First-principles data

compound; case; functional; remark; result
bare (-111) surface of monoclinic HfO2; "etch step *Hf + *OH + HCl(g) → *Hf-Cl + H2O(g) (HCl turning OH into H2O; once the site has reacted with 1 HCl), in-plane supercell area: 1.31 nm2"; ωB97M-V//r2SCAN+rVV10; "not checked against measurements; a barrierless path may exist; other bonds change too"; overall barrier (largest rise from any state to a later one, desorption included) 0.59 eV
two-atom system of uncharged Si and Re in free space; lowest unrestricted SCF solution located; scalar-relativistic r2SCAN; -; "expectation value of S² (0.25 Å apart) 0.75; expectation value of S² (0.3 Å apart) 0.75; expectation value of S² (0.35 Å apart) 0.76; expectation value of S² (0.4 Å apart) 0.76; expectation value of S² (0.45 Å apart) 0.75; expectation value of S² (0.5 Å apart) 0.76"
the gas-phase addition WOF4 + H2O → W(OH)2F4; -; ωB97X-D3(BJ); -; "Hirshfeld charge on the W in the first reactant 1.01 e; H-O distance (reacting bond in the second reactant) 0.96 Å; H-O Mayer bond order (reacting bond in the second reactant) 1.00"
interstitial H near the interface of SiO2 on Si0.75Ge0.25(001) strained to Si; 1.0 Å into the Si0.75Ge0.25 from interface 2, bonded to 1 O at charge +1, bonded to 1 Si at charge -1; HSE06; "one site in one model; shallow levels aren't counted; its depth differs with its charge"; "stable charge with the Fermi level at the VBM of Si0.75Ge0.25 1 e; stable charge with the Fermi level at the CBM of Si0.75Ge0.25 -1 e"